According to r2SCAN ΔSCF on r2SCAN+rVV10 geometries, a surface Ga atom (bonded to 5 O; 4.4 Å below the adsorbate-free surface's top heavy atom) beside reacted SiH2I2 (split into SiH2 (on O), I (on Zn) and I (on In)) on amorphous InGaZnO4 bearing 6.9 OH groups per square nanometer (coverage 0.86 per nm²) (remark: its lab check passed, but had no case like this; one small patch, and a learned potential made the glass; the surface is metastable, as it has a lower form; its calibration, in a metal, may not carry over; other products may be lower) has a core-level Ga 2p3/2 binding energy (from the vacuum level of the adsorbate-free surface, calibrated to one measured line) of 1121.95 eV.
At the ωB97X-D3(BJ) level, the first-order saddle point on the gas-phase ligand-exchange pathway from NbCl5 + Si2H6 to NbHCl4 + SiH3SiH2Cl (singlet path) shows a magnitude of the imaginary frequency of 153 cm-1, a Nb-Si distance (additional bond between the two reactants) of 3.19 Å, a Nb-Si Mayer bond order (additional bond between the two reactants) of 0.22 and a total Hirshfeld charge on the first reactant's atoms of 0.03 e.
At the scalar-relativistic PBE0 level, the isolated neutral Ca–Ba diatomic system (lowest electronic state found, head-on collision, by centre-of-mass energy) (remark: not checked against measurements; the basis may hold a barely bound electron too tightly) shows a distance of closest approach (at 1000 eV) of 0.610 Å.
According to r2SCAN-D4//ωB97X-D3(BJ), gaseous NiPr (name: isopropylnitrene) (remark: this method's mean absolute error is over its lab check's limit) has an adiabatic electron affinity of 0.33 eV.
At the r²SCAN level, the Σ59 (553)[1-10] symmetric tilt grain boundary in CsCl-type NiAl shows a radius of the largest interstitial hole, to the nearest nucleus of 2.04 Å.
According to r²SCAN, InAs (F-43m) with Sn replacing 3.7% of the In atoms (6.6×10²⁰ cm⁻³) (periodic array of neutral dopants, at the undoped r2SCAN+rVV10 lattice, no spin-orbit coupling) (remark: the same calculation in HSE06 missed its lab check; the sampled k-points may miss some valleys) has a rise of the absorption edge (undoped host with as many electrons in jellium) of 1.438 eV, an optical effective mass (undoped host with as many electrons in jellium) of 0.238 m_e and a unscreened plasma energy (undoped host with as many electrons in jellium) of 1.95 eV.
According to HSE06, the point defect B_Si in quartz (SiO2) (space group P3_221, trigonal) (charge +1, spin 1, about C2 symmetry, nucleus: Si with 4 O at 1.60 to 1.66 Å, 3.55 Å from the atom with the most spin, mean of 2 alike) (remark: a lower, rearranged state exists; HSE06, which gave the structure, may spread the hole too far) has a net spin on the atom (in its Voronoi cell) of 0.000 electrons, a net p spin on the atom (in its PAW sphere) of -0.002 electrons and a net d spin on the atom (in its PAW sphere) of 0.002 electrons.
At the r2SCAN on r2SCAN+rVV10 geometries level, a free-standing (100) slab of polar orthorhombic (Pca21) ZrO2 with 6 cation layers (polar axis c, with 1 × (3 O replaced by 2 N) on each face per 26 Å² cell) (remark: not checked against measurements) shows a surface energy (mean of both faces, relative to the crystal and free NH3 and H2O at 0 K) of 5.20 J/m², an energy relative to the bulk monoclinic (P21/c) phase and free NH3 and H2O at 0 K of 1443.0 meV per cation, an energy of the crystal that it was cut from relative to the bulk monoclinic (P21/c) phase of 50.0 meV per cation, an energy change from the bare film (per 3 O replaced by 2 N, taking up NH3 and giving off H2O, negative if favorable) of 5.941 eV and a magnitude of the difference between its faces' vacuum levels of 0.04 eV.